Task: estimate the N12 result for ordered In<sub>0.5</sub>Ga<sub>0.5</sub>As<sub>0.5</sub>Sb<sub>0.5</sub> [Pmmn, orthorhombic].
Answer: volume 21.8 Å^3/atom